With rSCAN, we obtain for the neutral Te vacancy (V_Te) in 2H-molybdenum(IV) telluride (Mo-rich environment, 24 atoms per supercell) (remark: doubtful: it includes the strain energy of another functional's geometry) a formation energy of 2.29 eV.
Calculations on a neutral O vacancy in rutile GeO2 [P42/mnm] (24-atom cell, Ge-rich) with SevenNet-0+D3(BJ) (machine-learned potential) yield a formation energy of 2.42 eV.
With rev-vdW-DF2, we obtain for neutral O at an interstitial site (O_i) in Pt1 S1 Se1 [P3m1, #156] (36-atom cell, chemical potentials of the pure elements) a formation energy of -0.10 eV.
With MACE-MPA-0+D3(BJ) (machine-learned potential), we obtain for a neutral Al-on-Sc antisite (site 2 of 2) in Sc3AlN4 [C2/m] (32-atom cell, from the pure elements) a formation energy of 2.00 eV.
With r²SCAN+SOC, we obtain for the neutral Ge vacancy (V_Ge) (next to 2 Ge, 3 Si and 5 W) in Ge1 Si1 W1 [Amm2, #38] (24-atom cell, chemical potentials of the pure elements) (remark: doubtful: it includes the strain energy of another functional's geometry) a formation energy of 1.49 eV.
With r2SCAN meta-GGA, we obtain for neutral Sc on the In site (Sc_In) in ordered Sc0.6In0.4N [Immm, #71] (30-atom cell, chemical potentials of the pure elements) a formation energy of -4.55 eV.
With rVV10, we obtain for a neutral Ge vacancy (next to 3 Te and 1 Ti) in HfTiGe2Te8 [Cm] (36-atom cell, from the pure elements) a formation energy of 1.26 eV.
Calculations on a neutral Ru-on-Ta antisite in TiTaRu2 [P4/mmm] (32-atom cell, from the pure elements) with DFT (PBE) (remark: doubtful: it includes the strain energy of another functional's geometry) yield a formation energy of 0.12 eV.
With PET-MAD-S 1.6+D3(BJ) (machine-learned potential), we obtain for neutral S on the W site (S_W) (next to 3 S and 3 Te) in ordered WS1.5Te0.5 [P3m1, #156] (24-atom cell, chemical potentials of the pure elements) a formation energy of 4.29 eV.
Calculations on a neutral Nb vacancy in Nb2C [P-3m1] (27-atom cell, C-rich) with revPBE (remark: doubtful: it includes the strain energy of another functional's geometry) yield a formation energy of 3.68 eV.
Calculations on neutral H at an interstitial site (H_i) in Al3 As1 Sb2 [P-4m2, #115] (24-atom cell, chemical potentials of the pure elements) with DFT (PBE) yield a formation energy of 1.49 eV.
Calculations on the neutral W vacancy (V_W) in Nb1 S1 Se3 W1 [P3m1, #156] (24-atom cell, chemical potentials of the pure elements) with PBE+D3(BJ) yield a formation energy of 4.72 eV.
Calculations on neutral O at an interstitial site (O_i) in B4 Ta1 Zr1 [P6/mmm, #191] (24-atom cell, chemical potentials of the pure elements) with DFT-LDA (remark: doubtful: it includes the strain energy of another functional's geometry) yield a formation energy of 0.99 eV.
With PET-MAD-S 1.6 (machine-learned potential), we obtain for the neutral As vacancy (V_As) (site 3 of 4) in As4 Au1 Pt3 Sr4 [Pmm2, #25] (24-atom cell, chemical potentials of the pure elements) a formation energy of 2.70 eV.
Calculations on a neutral Ga-on-In antisite (site 2 of 3) in In3GaO6 [R3] (40-atom cell, from the pure elements) with DFT (PBE) yield a formation energy of -0.42 eV.
With r2SCAN meta-GGA, we obtain for neutral Sb on the Pt site (Sb_Pt) in Pt1 Sb1 Sr1 [P-6m2, #187] ((0001) biaxial strain ε = +0.75% (indexed on the ordered crystal's axes), 24 atoms per cell, elemental reference states) a formation energy of 1.53 eV.